C16H24F4CuN2 [C2] by N12 (remark: doubtful) → m_h* (harmonic average over directions) 8.060 mₑ
Hf4Co2Cu [R-3m], [0001] axis strained by +2.4%, remaining dimensions unchanged by DFT (PBEsol) → average DOS within approximately ±0.2 eV of the Fermi level 0.998 states/eV per atom, E_strain 4.766 meV atom⁻¹, longitudinal stress in uniaxial tension (+) or compression (−) 3.925 GPa